Calculations on tetragonal La2Pt4GeSb3 in P-4m2, no. 115 with r²SCAN yield an average QTAIM charge of La of 1.64 e, an average QTAIM charge of Pt of -1.11 e, an average QTAIM charge of Ge of 0.21 e and an average QTAIM charge of Sb of 0.32 e.